Computed values

r2SCAN run on Cu substituting for Al at the coincidence interface of RuAl(110) with Ta-terminated WC-type TaN(0001), lowest-energy site, one solute atom per 1.51 nm², 6:10 surface unit cell match, twist angle 24.7°, TaN strain 1.6% and -0.5% (remark: an idealized interface, with no sites tried inside the TaN) finished: closest Cu-Ru separation at the solute atom = 2.55 Å, closest Cu-Ta separation at the solute atom = 2.64 Å, closest Cu-Al separation at the solute atom = 2.90 Å, Bader partial charge of the Cu impurity atom = -0.17 e, Hirshfeld spin moment of the Cu solute = 0.00 μ_B, Voronoi volume of the Cu solute = 14.5 Å3